Computed values

According to RPBE on r2SCAN+rVV10 geometries, a shorted capacitor of polar (Pca21) Hf0.5Zr0.5O2 (001) between W(110) electrodes (8 cation planes thick, ordered alloy, bcc W strained to fit the film, abrupt single-domain model, polarization counted from cubic fluorite, with Y in place of all the outermost cations and 1/2 O removed for each outermost cation at its top interface, polarized toward the top interface) (remark: not checked against measurements) has a shift in the top-electrode electron injection barrier, referenced to the stoichiometric interface of -0.78 eV.
At the RPBE on r2SCAN+rVV10 geometries level, a shorted capacitor of polar (Pca21) Hf0.5Zr0.5O2 (111) between Ru(0001) electrodes (6 cation planes thick, ordered alloy, hcp Ru strained to fit the film, abrupt single-domain model, polarization counted from cubic fluorite, with 1/4 O removed for each outermost cation at its top interface, polarized toward the top interface) (remark: not checked against measurements) shows a shift in the top-electrode electron injection barrier, referenced to the stoichiometric interface of -0.14 eV.
At the LDA on r2SCAN+rVV10 geometries level, a ferroelectric Pca2_1 Hf₀.₅Zr₀.₅O₂(001) film sandwiched between Mo(110) electrodes under short-circuit conditions (8 cation layers thick, ordered alloy, bcc Mo strained to match the film, abrupt single-domain model, polarization referenced to cubic fluorite, top interface with all outermost cations replaced by Y and 1/2 O removed per outermost cation, polarization pointing away from that interface) (remark: not checked against measurements) shows a shift in the top-electrode electron injection barrier, referenced to the stoichiometric interface of 1.30 eV.
According to RPBE on r2SCAN+rVV10 geometries, an MFM capacitor at 0 V (ferroelectric: tetragonal P4mm PbTiO₃ (001), both electrodes: Pt (001)) (17 cation planes thick, ending in TiO2, fcc Pt strained to fit the film, abrupt single-domain model, with Nb in place of all the outermost cations at its top interface, polarized toward the top interface) (remark: not checked against measurements) has a shift in the top-electrode electron injection barrier, referenced to the stoichiometric interface of 0.40 eV.
At the r2SCAN+rVV10 level, a tetragonal BaTiO₃(001) film (space group P4mm) between two short-circuited SrO-terminated SrRuO₃(001) electrodes (17 cation planes thick, ending in TiO2, cubic perovskite SrRuO3 strained to fit the film, abrupt single-domain model, with Hf in place of all the outermost cations at its top interface, polarized toward the top interface) (remark: not checked against measurements) shows a shift in the top-electrode electron injection barrier, referenced to the stoichiometric interface of 0.04 eV.